DFT results

Compound	Space group	System	Theory	Remark	Result
monoclinic ZrO2	P21/c, No. 14	F–Cl complex (FO–ClO), charge +1, spin 1/2, on the O site with 3 Zr at a mean 2.09 Å and the O site with 3 Zr at a mean 2.09 Å, about C1 symmetry, nucleus: O with 4 Zr at 2.14 to 2.27 Å, 2.17 Å from the atom with the most spin	HSE06	-	¹⁷O Fermi contact term 2.69 MHz; anisotropic ¹⁷O hyperfine coupling constant b (A∥ = a + 2b) -3.23 MHz; electric quadrupole interaction constant eQV_zz/h of O-17 -0.80 MHz; quadrupolar asymmetry parameter ηQ 0.70; net spin within the atom's Voronoi cell 0.036 electrons; p contribution to the site's PAW-sphere spin magnetisation 0.004 electrons
ferroelectric orthorhombic HfO2	-	H–Ti complex (H_i–Ti_Hf), charge 0, spin 1/2, about C1 symmetry, nucleus: O with 1 H at 0.97 Å, 1 Ti at 2.15 Å and 2 Hf at 2.25 to 2.29 Å, 2.15 Å from the atom with the most spin	HSE06	the electron may be partly the host's own	¹⁷O Fermi contact term 2.97 MHz; anisotropic ¹⁷O hyperfine coupling constant b (A∥ = a + 2b) -1.25 MHz; electric quadrupole interaction constant eQV_zz/h of O-17 -6.16 MHz; quadrupolar asymmetry parameter ηQ 0.13; net spin within the atom's Voronoi cell 0.008 electrons; p contribution to the site's PAW-sphere spin magnetisation -0.002 electrons
tetragonal SrTiO3	I4/mcm, No. 140	Cd on the Ti site (CdTi), charge -1, spin 1/2, about C1 symmetry, nucleus: O with 1 Ti at 1.79 Å, 1 Cd at 2.15 Å and 4 Sr at 2.62 to 2.99 Å, 4.87 Å from the atom with the most spin	PBEsol on HSE06 geometries	this charge is never the stable one; some of the distortion may be the host's own	¹⁷O Fermi contact term -5.39 MHz; anisotropic ¹⁷O hyperfine coupling constant b (A∥ = a + 2b) -3.42 MHz; electric quadrupole interaction constant eQV_zz/h of O-17 -1.01 MHz; net spin within the atom's Voronoi cell 0.021 electrons
rutile GeO2	-	Ga–Ga complex (GaGe–GaGe), charge 0, spin 1, about Cs symmetry, nucleus: O with 1 Ge at 1.93 Å and 2 Ga at 2.04 to 2.06 Å, with the most spin	r2SCAN on HSE06 geometries	in a test radical the isotropic part was over 25% off the all-electron value	¹⁷O Fermi contact term -44.1 MHz; anisotropic ¹⁷O hyperfine coupling constant b (A∥ = a + 2b) -54.7 MHz
corundum (Al2O3)	-	Ga–C complex (GaAl–CO), charge 0, spin 1, about C1 symmetry, nucleus: O with 4 Al at 1.86 to 1.99 Å, 2.73 Å from the atom with the most spin, mean of 2 alike	HSE06	-	¹⁷O Fermi contact term -12.1 MHz; anisotropic ¹⁷O hyperfine coupling constant b (A∥ = a + 2b) -3.39 MHz; electric quadrupole interaction constant eQV_zz/h of O-17 2.26 MHz; quadrupolar asymmetry parameter ηQ 0.47; net spin within the atom's Voronoi cell 0.042 electrons; site-projected net spin of s character (PAW sphere) 0.003 electrons
beta-Ga2O3	C2/m	Zr on Ga's site next to interstitial O, charge 0, spin 1/2, on the Ga site with 6 O at a mean 2.00 Å, about C1 symmetry, nucleus: O with 3 Ga at 1.81 to 1.97 Å, 4.41 Å from the atom with the most spin	PBEsol on HSE06 geometries	this charge is never the stable one	¹⁷O Fermi contact term -16.2 MHz; anisotropic ¹⁷O hyperfine coupling constant b (A∥ = a + 2b) -6.58 MHz; electric quadrupole interaction constant eQV_zz/h of O-17 6.23 MHz; net spin within the atom's Voronoi cell 0.039 electrons
zircon-type ZrSiO4	-	N–N complex (NO–NO), charge -1, spin 1/2, about C1 symmetry, nucleus: O with 1 Si at 1.62 Å and 2 Zr at 2.21 to 2.24 Å, 2.87 Å from the atom with the most spin	PBEsol on HSE06 geometries	this charge is never the stable one	¹⁷O Fermi contact term -7.20 MHz; anisotropic ¹⁷O hyperfine coupling constant b (A∥ = a + 2b) -2.91 MHz; net spin within the atom's Voronoi cell 0.017 electrons
HfSiO4	I41/amd	Sc on Hf's site, charge 0, spin 1/2, about C1 symmetry, nucleus: O with 1 Si at 1.63 Å, 1 Sc at 2.17 Å and 1 Hf at 2.20 Å, 2.62 Å from the atom with the most spin	DD-PBE0 on HSE06 geometries	a lower, rearranged state exists	¹⁷O Fermi contact term -7.09 MHz; anisotropic ¹⁷O hyperfine coupling constant b (A∥ = a + 2b) -3.14 MHz; net spin within the atom's Voronoi cell 0.016 electrons
low quartz (SiO2)	-	Ag on the Si site (AgSi), charge +1, spin 1, about C1 symmetry, nucleus: O with 2 Si at 1.60 to 1.62 Å, 2.54 Å from the atom with the most spin	HSE06	a lower, rearranged state exists; may be spin-contaminated	¹⁷O Fermi contact term -1.35 MHz; anisotropic ¹⁷O hyperfine coupling constant b (A∥ = a + 2b) -6.84 MHz; electric quadrupole interaction constant eQV_zz/h of O-17 -5.07 MHz; quadrupolar asymmetry parameter ηQ 0.62; net spin within the atom's Voronoi cell 0.072 electrons; site-projected net spin of s character (PAW sphere) 0.001 electrons
HfZrO4	Pc, No. 7	Ti–Al complex (TiHf–AlHf), polar orthorhombic phase, Hf and Zr in alternate (001) planes, charge -2, spin 1/2, about C1 symmetry, nucleus: O with 2 Zr at 2.09 to 2.22 Å, 1 Al at 2.10 Å and 1 Ti at 2.12 Å, 2.12 Å from the atom with the most spin	PBEsol on HSE06 geometries	-	¹⁷O Fermi contact term 2.98 MHz; anisotropic ¹⁷O hyperfine coupling constant b (A∥ = a + 2b) -2.26 MHz; net spin within the atom's Voronoi cell 0.018 electrons
rock salt MgO	-	Ti–Li complex (TiMg–LiMg), charge 0, spin 1/2, about Cs symmetry, nucleus: O with 5 Mg at 2.11 to 2.13 Å and 1 Ti at 2.13 Å, 2.13 Å from the atom with the most spin	HSE06	-	¹⁷O Fermi contact term 0.93 MHz; anisotropic ¹⁷O hyperfine coupling constant b (A∥ = a + 2b) -3.45 MHz; electric quadrupole interaction constant eQV_zz/h of O-17 -0.73 MHz; quadrupolar asymmetry parameter ηQ 0.77; net spin within the atom's Voronoi cell 0.024 electrons; p contribution to the site's PAW-sphere spin magnetisation 0.008 electrons
cubic Y2O3	-	H–Zr complex (H_i–Zr_Y), charge -1, spin 1/2, on the Y site with 6 O at a mean 2.28 Å, about C1 symmetry, nucleus: O with 1 Zr at 2.15 Å and 3 Y at 2.26 to 2.36 Å, 2.15 Å from the atom with the most spin	HSE06	-	¹⁷O Fermi contact term -7.70 MHz; anisotropic ¹⁷O hyperfine coupling constant b (A∥ = a + 2b) -3.84 MHz; electric quadrupole interaction constant eQV_zz/h of O-17 -0.77 MHz; quadrupolar asymmetry parameter ηQ 0.46; net spin within the atom's Voronoi cell 0.060 electrons; site-projected net spin of s character (PAW sphere) 0.001 electrons